Simulation summary

HSE06 predicts that a single H trapped at an O vacancy in amorphous In–Ga–O with an In:Ga cation ratio of 1:1 (7 sites averaged, local shell In1Ga2) (remark: a learned potential made the glass; not checked against measurements) has a ΔE_fill per H from H2 gas, empty vacancy q = 0, filled vacancy q = +1, EF at CBM (negative = energetically favourable) of -0.29 eV.
r2SCAN gives an O vacancy holding one H in amorphous InGaZnO4 of low density (4.75 g/cm³) (mean over sites) (remark: a learned potential made the glass; not checked against measurements) a ΔE_fill per H from H2 gas, empty vacancy q = 0, filled vacancy q = +1, EF at CBM (negative = energetically favourable) of -0.25 eV and a ΔE_fill per H from H2 gas, empty vacancy q = +2, filled vacancy q = +1, EF at CBM (negative = energetically favourable) of -0.78 eV.
DD-PBE0 predicts that a doubly H-occupied O vacancy in amorphous In2O3 (averaged over sites) (remark: a learned potential made the glass; not checked against measurements) has a ΔE_fill per H from H2 gas, empty vacancy q = 0, filled vacancy q = 0, EF at CBM (negative = energetically favourable) of 0.48 eV and a ΔE_fill per H from H2 gas, empty vacancy q = +2, filled vacancy q = 0, EF at CBM (negative = energetically favourable) of 0.73 eV.
r2SCAN predicts that an O vacancy holding one H in amorphous Ga-Zn oxide (Ga:Zn = 2:1) (mean over sites) (remark: a learned potential made the glass; not checked against measurements) has a ΔE_fill per H from H2 gas, empty vacancy q = 0, filled vacancy q = +1, EF at CBM (negative = energetically favourable) of -0.16 eV and a ΔE_fill per H from H2 gas, empty vacancy q = +2, filled vacancy q = +1, EF at CBM (negative = energetically favourable) of -0.71 eV.
r2SCAN predicts that an O vacancy filled by one H in amorphous In-Ga-Zn oxide, In:Ga:Zn atomic ratio 2:3:1 (averaged over sites) (remark: a learned potential made the glass; not checked against measurements) has a ΔE_fill per H from H2 gas, empty vacancy q = 0, filled vacancy q = +1, EF at CBM (negative = energetically favourable) of -0.46 eV and a ΔE_fill per H from H2 gas, empty vacancy q = +2, filled vacancy q = +1, EF at CBM (negative = energetically favourable) of -0.21 eV.
r2SCAN gives an O vacancy holding one H in amorphous In-Ga-Zn oxide (In:Ga:Zn = 1:3:2) (mean over sites) (remark: a learned potential made the glass; not checked against measurements) a ΔE_fill per H from H2 gas, empty vacancy q = 0, filled vacancy q = +1, EF at CBM (negative = energetically favourable) of -0.27 eV and a ΔE_fill per H from H2 gas, empty vacancy q = +2, filled vacancy q = +1, EF at CBM (negative = energetically favourable) of -0.52 eV.
DD-PBE0 gives an O vacancy filled by one H in amorphous In-Ga-Zn oxide, In:Ga:Zn atomic ratio 1:1:2 (averaged over sites) (remark: a learned potential made the glass; not checked against measurements) a ΔE_fill per H from H2 gas, empty vacancy q = 0, filled vacancy q = +1, EF at CBM (negative = energetically favourable) of 0.17 eV and a ΔE_fill per H from H2 gas, empty vacancy q = +2, filled vacancy q = +1, EF at CBM (negative = energetically favourable) of -0.99 eV.
HSE06 predicts that an O vacancy holding one H in amorphous Ga-Zn oxide (Ga:Zn = 5:1) (mean over 13 sites with 3 Ga around the site) (remark: a learned potential made the glass; not checked against measurements) has a ΔE_fill per H from H2 gas, empty vacancy q = +2, filled vacancy q = +1, EF at CBM (negative = energetically favourable) of -1.07 eV.